| crystal | case | theory | remark | adsorption energy, defined as E(adsorbate/surface) − E(surface) − E(free adsorbate) [eV] |
|---|---|---|---|---|
| Si2H6 on a Si(100)-(2×1) slab whose dimer atoms each carry one H | coverage 0.85 per nm², intact | RPBE-D3//r²SCAN+rVV10 | not checked against measurements | -0.28 |